First-principles data

## trigonal K2PdC2 (P-3m1), (11-20) surface, 7.8 Å film
HSE06@PBE results
E_vac − E_CBM: 1.98 eV